When AgHgMg2Zn2 (space group C2/m, no. 12) is calculated with DFT-r2SCAN, the average bond length from Zn to its 6 closest atoms is 2.651 Å and the average bond length from Hg to its 6 closest atoms is 2.736 Å.